DFT results

HSE06@PBE predicts that corundum-type Ga2O3 (6 GPa) has a theoretical band gap of 4.4 eV. In the lab, Ga2O3 (α, corundum, R-3c) at ambient pressure shows a band gap of 5.1 eV.